Computed values

| crystal | space group | system | method | volume [Å³ per atom] |
|---|---|---|---|---|
| PdRuSi2 | P21/m | -1% biaxial strain in the (001) plane | MACE-MPA-0 (machine-learned potential) | 14.0 |